First-principles data

With hybrid DFT (HSE06), we obtain for a neutral native S interstitial in In$_{2}$SeS (#187) (simulation box of 32 atoms) a computed widest band gap in the vicinity of the Fermi level of 1.360 eV and a computed HOMO-LUMO energy gap ΔE$_{HL}$ of 1.360 eV.
Calculations on Sb substituting for Se (site 2 of 5) in Se5S (P1) (10% Sb) with optB88-vdW yield a computed widest band gap in the vicinity of the Fermi level of 0.391 eV and a computed HOMO-LUMO energy gap ΔE$_{HL}$ of 0.000 eV.
Measurements on BeO (P63mc) find a band gap of 10.4 eV. With HSE06@PBE, we obtain for beta-beryllia a computed widest band gap in the vicinity of the Fermi level of 9.051 eV and a computed HOMO-LUMO energy gap ΔE$_{HL}$ of 9.051 eV.
With hybrid DFT (HSE06), we obtain for a neutral S-on-Sn antisite in TiSnS4 (P-3m1) (under -1.2% of biaxial strain in the (0001) plane, 24-atom cell) a computed widest band gap in the vicinity of the Fermi level of 0.976 eV and a computed HOMO-LUMO energy gap ΔE$_{HL}$ of 0.976 eV.